Crystal  Symmetry  Theory  DOS within ~0.2 eV of EF [states/eV per atom]  Average Fermi velocity [10⁵ m/s]
Au  Fm-3m  GGA-PBEsol  0.284  13.36